CuGeAsSe (R3m) by SevenNet-l3i5 (machine-learned potential) => formation energy -0.1 eV per atom
K3OI (Pm-3m) by LDA => formation energy -1.6 eV per atom
TaRuIrCu (Pmmm) by BLYP (remark: doubtful: it includes the strain energy of another functional's geometry) => formation energy -0.3 eV per atom
Li2ZnGeSe4 (I-42m) by PBEsol => formation energy -0.7 eV per atom
TiTa2Ge6 (C222) by HSE06 => formation energy -0.3 eV per atom
MoAl2 (P4/mmm) by HSE06 (remark: doubtful: it includes the strain energy of another functional's geometry) => formation energy -0.1 eV per atom
NaAgGa2S4 (I-4) by vdW-DF3-opt2 => formation energy -0.8 eV per atom
Cd3In3P3Se2S (Cm) by HSE06 => formation energy -0.5 eV per atom
ordered In0.25Ga0.5Al0.25Sb (R3m) by MS2 (remark: doubtful: it includes the strain energy of another functional's geometry) => formation energy -0.1 eV per atom
Sc3Co6AlIn2 (C2/m) by PBEsol => formation energy -0.3 eV per atom
Si6SnC2Ge3 (Fmm2) by LDA => formation energy 0.3 eV per atom
Ba2BiTaO6 (C2/m) by LDA (remark: doubtful: it includes the strain energy of another functional's geometry) => formation energy -2.9 eV per atom
InGa5P3Sb3 (P3m1) by PBEsol => formation energy -0.1 eV per atom
ordered MoAs0.5P0.5 (Pmn21) by PET-MAD-S 1.6 (machine-learned potential) => formation energy -0.4 eV per atom
SnCd3SeTe3 (R3m) by r2SCAN => formation energy -0.5 eV per atom
RbLiZnS2 (C2/c) by MS0 (remark: doubtful: it includes the strain energy of another functional's geometry) => formation energy -1.2 eV per atom
Sn5GeAs6 (Cm) by MS1 (remark: doubtful: it includes the strain energy of another functional's geometry) => formation energy 0.0 eV per atom
iron disilicide (FeSi2) (I4/mcm) by RPA@PBEsol (remark: not the ground state; doubtful: it includes the strain energy of another functional's geometry) => formation energy -0.2 eV per atom; vs observed: FeSi2 (Cmce): formation enthalpy = -81.2 kJ/mol, or -0.281 eV/atom (298 K)
ordered Cd0.25Hg0.5Zn0.25S (Cm) by MACE-MPA-0 (machine-learned potential) => formation energy -0.4 eV per atom
ordered HgS0.2Te0.8 (R3m) by PBEsol => formation energy -0.1 eV per atom
CuInSTe (I212121) by optPBE-vdW => formation energy -0.4 eV per atom
ordered Hg0.25Cd0.75S0.5Te0.5 (P3m1) by r²SCAN+SOC => formation energy -0.5 eV per atom
LaLuNiCu (Amm2) by PET-OMat-S (machine-learned potential) => formation energy -0.3 eV per atom
ordered Cs0.5K0.5InO (Cm) by MACE-MPA-0 (machine-learned potential) => formation energy -1.1 eV per atom
thortveitite-type lutetium pyrosilicate by SevenNet-l3i5 (machine-learned potential) => formation energy -3.3 eV per atom
ordered Cd0.8Hg0.2O (I4/m) by OFR2 (remark: doubtful: it includes the strain energy of another functional's geometry) => formation energy -1.0 eV per atom
H2AlCoO4 (Cm) by r2SCAN (remark: doubtful: it includes the strain energy of another functional's geometry) => formation energy -1.9 eV per atom
ZrTa3Ge4Te4 (I4mm) by r²SCAN+D3(BJ) => formation energy -0.4 eV per atom
ZnPb4S2Te3 (R3m) by PBEsol => formation energy -0.2 eV per atom
In3SbSe2 (I4/mmm) by HSE06 => formation energy -0.4 eV per atom
CaAg2SiS4 (I222) by PBEsol => formation energy -0.8 eV per atom
YAgTe2 (P-3m1) by HSE06 => formation energy -1.1 eV per atom